Computed values

GeTaF7 (P2_1/m, monoclinic) by r²SCAN+rVV10 -> zz component of the Ge electric-field-gradient tensor in its principal axis system -12.5 ×10²¹ V/m², electric field gradient asymmetry η at the germanium nucleus 0.62, magnitude of e²qQ/h at the Ge site 59.1 MHz, highest nuclear quadrupole resonance frequency of germanium 9.54 MHz, zz component of the Ta electric-field-gradient tensor in its principal axis system 33.3 ×10²¹ V/m², electric field gradient asymmetry η at the tantalum nucleus 0.64
strontium stannate (SrSnO3) (P4/mbm, tetragonal) by DFT (r2SCAN) -> energy above the ground-state hull 13 meV atom⁻¹, E_coh 5.18 eV/atom, volumetric mass density 6.36 g/cc, ΔHf (incl. SOC) -2.464 eV/atom; vs experiment: SrSnO3 (perovskite, Pnma): density = 6.434 g/cm³ (from unit-cell volume)
Cs3RbK2Cl6 (C2/m) by r²SCAN+rVV10 -> electron effective mass m* 0.44 mₑ
BaZn2Ga2 (P4/nmm, tetragonal) by DFT (r2SCAN) -> Zn–Ga nearest-neighbor distance 2.62 Å, Ba–Zn nearest-neighbor distance 3.43 Å
La2Au3Sn6 (Cmcm, orthorhombic) by DFT (r2SCAN) -> cell volume per atom 26 A^3/atom
V12MnSi3 (Pmmm, orthorhombic) by DFT (r2SCAN) -> fractional change in magnetic moment per fractional change in volume 7.01, bulk modulus B 185 GPa
K3Tl(SO4)2 (P-3m1, trigonal) by DFT (r2SCAN) -> cell volume per atom 17 A^3/atom
SrIr6SiAs3 (P-6m2, hexagonal) by DFT (r2SCAN) -> orbital-resolved DOS at EF for Sr 4d (eV⁻¹ per Sr atom) 0.12, orbital-resolved DOS at EF for Ir 5d (eV⁻¹ per Ir atom) 0.53, orbital-resolved DOS at EF for Si 3p (eV⁻¹ per Si atom) 0.10, orbital-resolved DOS at EF for As 4s (eV⁻¹ per As atom) 0.030, orbital-resolved DOS at EF for As 4p (eV⁻¹ per As atom) 0.18
Na2Ba2UO2S4 (P-1, triclinic) by r²SCAN shifted to the HSE06 gap -> principal refractive index at 589 nm (21° from a) 2.10, refractive index n for 589 nm light polarised at 42° to the c axis 2.31, index of refraction at 53° to the b-axis for a wavelength of 589 nm 2.41
SnSb2Se5 (P1) by r²SCAN+rVV10 -> elastic tensor component C11 32.9 GPa, elastic tensor component C12 3.9 GPa, elastic tensor component C13 7.0 GPa, elastic tensor component C22 16.5 GPa, elastic tensor component C23 13.9 GPa, elastic tensor component C33 29.8 GPa
RhCu3Ga3 (P6_3/m, hexagonal) by DFT (r2SCAN) -> computed energy gap 0.0 eV
Ag6SbO6 (P-31c, trigonal) by DFT (r2SCAN) -> N(EF) with SOC 0.35 per eV per atom